{"compound": "interstitial O2 in amorphous In-Zn-O (In:Zn = 1:1)", "system": "at the edge of a void, where it stays an S = 1 O2 molecule at net charge 0, neither O attached to a metal atom", "method": "HISS", "remark": "a learned potential made the glass; not checked against measurements, and a related check on crystals missed; one site in one model", "transition level below conduction band (0/-2) [eV]": 0.52, "transition level below conduction band (0/-1) [eV]": 0.33, "transition level below conduction band (-1/-2) [eV]": 0.71}